Calculated properties

When Li4SnSb2 in R-3m is calculated with DFT (r2SCAN), the average volume per atom is 22 A^3/atom.

When tetragonal Zr-Ti-Zn compound Zr12TiZn3 in P4/mmm is calculated with DFT (r2SCAN), the perceptual lightness L* is 81, the a* (CIELAB colour) is 2, the CIELAB yellow-blue coordinate b* is 3 and the colour coordinate C* (CIELAB) is 4.